SrAg2Se2 [P-3m1] by a fit to the RPA's screening (on r²SCAN's bands) => range-separation parameter μ 1.26 Å⁻¹
pyrochlore Nd2Hf2O7 by a fit to the RPA's screening (on r²SCAN's bands) => range-separation parameter μ 1.40 Å⁻¹
Ba1 Ca2 O3 [#164] by a fit to the RPA's screening (on r²SCAN's bands) => range-separation parameter μ 1.40 Å⁻¹
Se1 Te4 Zn5 [#156] by a fit to the RPA's screening (on r²SCAN's bands) => range-separation parameter μ 1.17 Å⁻¹